According to HSE06 on r2SCAN geometries, an O atom (bonded to 3 In and 1 Zn; 2.81 Å from the defect) at interstitial H (charge -1; as H on metal; nearest metals In at 1.8 Å, In at 2.1 Å, In at 2.9 Å, In at 2.9 Å and In at 3.2 Å) in amorphous In-Ga-Zn oxide (In:Ga:Zn = 10:1:1) (remark: such values missed their lab check; a learned potential made the glass; usually not the lowest form at this charge) has a C_Q (e²qQ/h) of ¹⁷O of 3.43 MHz.

According to r2SCAN with semicore states, an O atom (bonded to 1 In and 2 Ga at 1.86 to 2.12 Å) in low-density amorphous InGaZnO4 (5.24 g/cm³) (quenched sample no. 5, free of defects) (remark: such values missed their lab check; a learned potential made the glass) has a C_Q (e²qQ/h) of ¹⁷O of 5.44 MHz.